Calculated properties

With DFT-r2SCAN, we obtain for MnIr2 (space group Cmmm, #65) (spin polarization neglected) a density of 18.64 g/cm³, a cohesive energy of 5.76 eV/atom and a states at Fermi level of 1.044 per eV per atom. Calculations on PrSbO4 (space group P21/c) with DFT-HSE06 (remark: 4f levels left out) yield a theoretical least direct gap of 4.13 eV and a theoretical band gap with spin-orbit coupling of 4.10 eV. With r²SCAN+rVV10, we obtain for K2HgSnTe4 (space group I-42m) an energy of the cheapest swap of two unlike atoms of 0.50 eV. Calculations on Zn3Sb2O8 (space group C2/c) with DFT-r2SCAN yield a shear modulus of 51 GPa and a Young's modulus of 135 GPa. With DFT-r2SCAN, we obtain for Ca7Ge3O2 (space group Cmmm, #65) a formation energy of -1.46 eV per atom. Calculations on As2Te2S (space group P2_1/c, #14) with derived from HSE06, and from the study of doping limits (r²SCAN+rVV10, against HSE06's band edges) yield a span between the two doping limits of 1.31 eV. With the study of adsorption in HSE06 (starting from r²SCAN+rVV10's structures), we obtain for Cu4S3I(010) (space group Pmn2_1, #31) an adsorption energy of CO by HSE06 of -0.47 eV. With DFT-r2SCAN, we obtain for a neutral oxygen vacancy defect (v_O) in λ-LaBO3 a change of the net moment by a vacancy of 0.00 μB. Calculations on Ba5Bi3 (space group P6_3/mcm, #193) with DFT-r2SCAN yield a volume of 45.2 Å³ per atom. With DFT-HSE06, we obtain for Ba3AlP3 (space group Cmce, #64) a theoretical band gap of 1.35 eV. Calculations on TiMnSn4 (space group P6_222, #180) with DFT-r2SCAN yield a shear modulus of 34 GPa and a Young's modulus of 88 GPa. Calculations on Dy3Ni4Sn4 (space group Immm, #71) with DFT-r2SCAN yield an energy of the cheapest swap of two unlike atoms of 1.04 eV. With band alignment in G0W0 (on r²SCAN's bands), we obtain for Ba4SnS5(130) (space group I4, #79) an ionisation energy by G0W0 at the most stable face of 4.94 eV and an electron affinity by G0W0 at the most stable face of 1.81 eV. Calculations on MnCo4Ge6 (space group I-42m, #121) with DFT-r2SCAN yield a density of 7.61 g/cm³, an energy above competing phases of 66 meV/atom, a cohesive energy of 4.20 eV/atom and a states at Fermi level of 0.28 per eV per atom. Calculations on NaCl-type MgSe(100) with r²SCAN+rVV10 yield a surface energy of 0.53 J/m². With DFT-r2SCAN, we obtain for Fe2Co5Ni5 (space group Pmm2, #25) a largest atomic moment of 3.07 μB, a magnetisation of 1.65 T, a size of the spin polarisation at Fermi level of 55 % and a lead of parallel spins over the best other order of 39 meV per magnetic atom. With r²SCAN+rVV10, we obtain for KNa2GdBr6 (space group R3, #146) a formation energy of -1.95 eV per atom. Calculations on Cd2Sn2SbAs3(31-1) (space group C2, #5) with r²SCAN+rVV10 yield a surface energy of 0.64 J/m². Calculations on Zr2TiN(10-14) (space group R-3m, #166) (slab: large) with DFT-r2SCAN yield an adsorption energy of H by r2SCAN of -1.47 eV, an adsorption energy of OH by r2SCAN of -2.998 eV and an adsorption energy of H less that of OH by r2SCAN of 1.52 eV. Calculations on La3Al5O12 garnet (gap: HSE06, wavelength: 589, thickness: 500) with DFT-r2SCAN yield a theoretical Kane energy of the transition across the least direct gap of 0.00 eV. With the study of adsorption in HSE06+D4 (starting from r²SCAN's structures), we obtain for the (130) surface of Pd3Ge2 (space group Cmcm) an adsorption energy of H by HSE06+D4 of -0.35 eV, an adsorption energy of S by HSE06+D4 of -0.64 eV and an adsorption energy of H less that of S by HSE06+D4 of 0.29 eV. Calculations on SrMg2N2(10-11) (space group P-3m1, #164) with r²SCAN+rVV10 yield a surface energy of 0.98 J/m². Calculations on Ca8TiNb6MoO24(O2)4 (space group P1, #1) (spin polarization neglected) with DFT-r2SCAN yield a density of 3.80 g/cm³ and a cohesive energy of 6.08 eV/atom. Calculations on Sc2Mo3O12 (space group Pbcn, #60) with r²SCAN+U yield a density of 3.06 g/cm³ and an energy above competing phases of -63 meV/atom. Calculations on Li2SrSiO4 (space group P3_121, #152) with DD-r²SCANH with spin-orbit coupling yield a theoretical band gap of 8.43 eV. Calculations on GaAl7Te16O44 (space group P1, #1) with r²SCANh yield a volume of 14.3 Å³ per atom. Calculations on FeCo2B(111) (space group Pnma, #62) with DFT-r2SCAN yield a work function of 4.48 eV. With HSE06+D3, we obtain for Pb7CdTi12O32 (space group Cm, #8) a theoretical band gap of 2.89 eV. With DFT-r2SCAN, we obtain for AgSbSe2(01-15) (space group R-3m, #166) a surface energy of 0.23 J/m². With r²SCAN (on a learned potential's structures, which DFT didn't relax again where its forces were small, with any size correction from that potential's own relaxations), we obtain for Ba3Hf2O7 (space group I4/mmm, #139) a migration barrier for interstitial H along the easiest path of 0.582 eV. Calculations on Rb6SeI4 (space group R-3c, #167) with DFT-r2SCAN yield a density of 3.38 g/cm³, an energy above competing phases of 49 meV/atom and a cohesive energy of 2.65 eV/atom. With DFT-HSE06, we obtain for LiAg3Pt2O6 (space group C2/m) a volume of 12.6 Å³ per atom.